Computed values

At the r2SCAN+rVV10 level, a vanadium substitutional on Zn in zinc-blende ZnTe shows a shortest V–Te bond length, q = +1 of 2.66 Å, a V off-site displacement, q = +1 of 0.09 Å, a shortest V–Te bond length, q = 0 of 2.71 Å, a V off-site displacement, q = 0 of 0.12 Å, a shortest V–Te bond length, q = -1 of 2.69 Å and a V off-site displacement, q = -1 of 0.10 Å.